First-principles data

crystal; case; functional; remark; isotropic ¹¹⁵In hyperfine coupling [MHz]; principal ¹¹⁵In hyperfine value (smallest in size) [MHz]; principal ¹¹⁵In hyperfine value (middle in size) [MHz]; principal ¹¹⁵In hyperfine value (largest in size) [MHz]
amorphous In-Zn oxide (In:Zn = 2:1); "In atom (neighbours O at 2.06, 2.10, 2.11, 2.12 and 2.17 Å; nearest metal Zn at 3.05 Å; 4.15 Å from the defect) at an O vacancy holding two H (charge +1; as two H on metals; the missing O was bonded to 3 In and 1 Zn; nearest metals In at 2.2 Å, In at 2.2 Å, In at 2.5 Å, Zn at 2.6 Å and In at 3.3 Å)"; r2SCAN; "a learned potential made the glass; the structure isn't a minimum in HSE06; this method's Ga and In couplings were 30 to 70% too small in two measured radicals; the isotropic part lacks core polarization; this form is never the stable one in HSE06"; -59.1; -56.8; -59.8; -60.6